Calculated properties

r2SCAN with spin–orbit coupling run on orthorhombic CoPS (No. 61) (remark: The undoped crystal's own electrons and holes change the coefficient by 10 μV/K or more up to 10¹⁸ per cm³ at 900 K, and the second set's often at heavier doping and lower temperature too. Those values hang on the gap, and on giving electrons and holes the same relaxation time. r2SCAN usually makes a gap too narrow. HSE06 gives these bands a gap of 1.88 eV) finished: intrinsic thermopower at 600 K = 403 μV K⁻¹, intrinsic thermopower at 900 K = 189 μV K⁻¹
r2SCAN+U run on orthorhombic NiTeO4 (No. 74) finished: rms displacement of O along the a axis at 298 K = 0.084 Å, root mean square displacement (RMSD) of O along the crystallographic b axis at 298 K = 0.076 Å, √⟨u_c²⟩ of O at 298 K = 0.082 Å
r2SCAN with spin–orbit coupling run on monoclinic ZrSe2S (No. 11) (remark: The undoped crystal's own electrons and holes change the coefficient by 10 μV/K or more up to 10¹⁸ per cm³ at 600 K and up to 10¹⁹ at 900 K, and the second set's often at heavier doping and lower temperature too. Those values, of which some even have their sign reversed, hang on the gap, and on giving electrons and holes the same relaxation time. r2SCAN usually makes a gap too narrow. HSE06 gives these bands a gap of 1.25 eV) finished: intrinsic thermopower at 600 K = -533 μV K⁻¹, intrinsic thermopower at 900 K = -394 μV K⁻¹
r2SCAN+U run on rhombohedral Ca3NiMnO6 (No. 167) finished: Ca-projected ⟨ωph⟩ = 226 cm^-1, Ni-projected ⟨ωph⟩ = 185 cm^-1, Mn-projected ⟨ωph⟩ = 358 cm^-1, O-projected ⟨ωph⟩ = 409 cm^-1
DFT-r2SCAN run on orthorhombic HfVP (No. 62) finished: volume per atom = 14.8 Å3/atom
DFT-r2SCAN run on Hf2SnC MAX phase finished: plasma frequency ωp = 5.3 eV, vF,rms = 0.69 ×10⁶ m/s, sum of the spin-up and spin-down DOS at the Fermi energy = 0.39 per eV per atom, total e–ph coupling constant = 0.41, transport electron-phonon coupling constant = 0.42, phonon energy at which the cumulative transport electron-phonon coupling reaches half its total = 16 meV
DFT-r2SCAN run on alpha-GaPO4 (remark: signs depend on the cell's orientation) finished: second-harmonic generation coefficient d11 = 0.94 pm/V
DFT-r2SCAN run on trigonal ordered Cd0.5Zn0.5Se0.5S0.5 (No. 156), 300 K finished: lattice thermal conductivity = 6.0 W/(m·K), isotopically pure lattice thermal conductivity = 6.1 W/(m·K), lattice thermal conductivity including grain-boundary scattering (100 nm grains) = 2.8 W/(m·K), thermal diffusivity due to phonons = 3.7 mm²/s, volumetric specific heat at constant volume = 1.63 MJ/(m³ K), anharmonic phonon line width in % of frequency (heat-capacity-weighted average) = 3.3
HSE06 with spin–orbit coupling run on CdInPSe (R3m) finished: number density of carriers of each sign without doping at 900 K = 5.5e+15 cm⁻³
r2SCAN with spin–orbit coupling run on triclinic ZnIn2Se3S (No. 1) finished: number density of carriers of each sign without doping at 900 K = 2.5e+15 cm⁻³
r2SCAN with spin–orbit coupling run on orthorhombic Bi3AsS6 (No. 36) (remark: The undoped crystal's own electrons and holes change the coefficient by 10 μV/K or more up to 10¹⁸ per cm³ at 900 K, and the second set's often at heavier doping and lower temperature too. Those values hang on the gap, and on giving electrons and holes the same relaxation time. r2SCAN usually makes a gap too narrow. HSE06 gives these bands a gap of 1.38 eV) finished: Seebeck coefficient at zero doping and 600 K with 1/τ(E) ∝ DOS(E) = -168 μV K⁻¹, Seebeck coefficient at zero doping and 900 K with 1/τ(E) ∝ DOS(E) = -110 μV K⁻¹
DFT-r2SCAN run on La6IrO12 (R-3) finished: E_f = -3.13 eV per atom